monazite-type lanthanum orthoarsenate (P2_1/c, no. 14) by r²SCAN => vib. free energy (50 K) 69 meV per atom, vib. free energy (100 K) 67 meV per atom, vib. free energy (200 K) 56 meV per atom, vib. free energy (298 K) 37 meV per atom, vib. free energy (600 K) -54 meV per atom, vib. free energy (1000 K) -231 meV per atom
InLa3O6 (Cmc2_1, no. 36) by r²SCAN => centre of the most intense infrared absorption band 249 cm^-1, infrared intensity IIR of the strongest IR-active phonon 1795 km/mol, sum of IR intensities 8270 km/mol, max. polar LO freq. 610 cm^-1